SnGeSSe, freestanding sheet, +1% biaxial strain in its plane by PET-OMAD-S (machine-learned potential) => strain energy 1.424 meV atom⁻¹, mean in-plane 2D stress (positive = tensile) 0.519 N/m
intermetallic TiTaAl6 (space group No. 65), -1.5% biaxial strain in the (010) plane by EAM (force field) => strain energy 1.777 meV atom⁻¹, average in-plane normal stress (+ tensile, − compressive) -1.149 GPa
δ-SnAu, -2% uniaxial strain along [11-20] by PBEsol (remark: doubtful) => strain energy 0.430 meV atom⁻¹
Pb2HfTiO6 (lead hafnium titanium oxide) (space group No. 99), -0.75% biaxial strain in the (100) plane by MACE-MPA-0 (machine-learned potential) => strain energy 1.015 meV atom⁻¹, average in-plane normal stress (+ tensile, − compressive) -1.576 GPa
Ga4TeSeS2 (space group No. 156), +1.6% biaxial strain in the (0001) plane by PBE+D3(BJ) => strain energy 3.878 meV atom⁻¹, average in-plane normal stress (+ tensile, − compressive) 1.640 GPa
GeSiO4 (space group No. 65), -1% biaxial strain in the (100) plane by PBEsol => strain energy 4.094 meV atom⁻¹, average in-plane normal stress (+ tensile, − compressive) -7.215 GPa
InSc3O6 (indium scandium oxide) (space group No. 8), +2.4% biaxial strain in the (010) plane by PBE => strain energy 12.18 meV atom⁻¹, average in-plane normal stress (+ tensile, − compressive) 6.604 GPa
intermetallic MnFe2Ni9 (space group No. 123), +1% biaxial strain in the (001) plane by MEAM (force field) => strain energy 1.780 meV atom⁻¹, average in-plane normal stress (+ tensile, − compressive) 2.498 GPa
BaSr2Sn3O6 (barium strontium tin oxide) (space group No. 5), -3.6% biaxial strain in the (001) plane, other dimensions held by LDA => strain energy 20.77 meV atom⁻¹, average in-plane normal stress (+ tensile, − compressive) -6.494 GPa
In2GeSiO7 (space group No. 8), +1.5% biaxial strain in the (100) plane by MACE-MPA-0 (machine-learned potential) => strain energy 3.418 meV atom⁻¹, average in-plane normal stress (+ tensile, − compressive) 2.780 GPa
NbZr2Hf2C3N2 (space group No. 44), -4.5% biaxial strain in the (100) plane by PET-OMat-S (machine-learned potential) => strain energy 88.08 meV atom⁻¹, average in-plane normal stress (+ tensile, − compressive) -27.57 GPa
Na3As-type Li3P, +1% biaxial strain in the (11-20) plane, other dimensions held by PBE => strain energy 0.905 meV atom⁻¹, average in-plane normal stress (+ tensile, − compressive) 1.001 GPa
Hf2Zr2NbN5 (space group R3m), -4.5% biaxial strain in the (0001) plane, other dimensions held by SevenNet-0 (machine-learned potential) => strain energy 98.31 meV atom⁻¹, average in-plane normal stress (+ tensile, − compressive) -32.67 GPa
Ba2LaNbO6 (barium lanthanum niobium oxide) (space group No. 12), +1% biaxial strain in the (001) plane by PET-OMAD-S+D3(BJ) (machine-learned potential) => strain energy 1.388 meV atom⁻¹, average in-plane normal stress (+ tensile, − compressive) 1.419 GPa
In6WO12 (indium tungsten oxide) (space group No. 148), +0.5% uniaxial strain along [1-100] by PBEsol => strain energy 0.127 meV atom⁻¹, applied uniaxial stress (σ > 0 for tension) 0.754 GPa
CoPt2PdSi4 (cobalt platinum palladium silicide) (space group No. 6), +2% biaxial strain in the (100) plane, other dimensions held by PET-OMat-S (machine-learned potential) => strain energy 12.35 meV atom⁻¹, average in-plane normal stress (+ tensile, − compressive) 6.541 GPa